DFT results

## FePd in R-3m, (11-20) surface, 5.3 Å film
MACE-MPA-0 (machine-learned potential) results
surface energy: 1.65 J/m²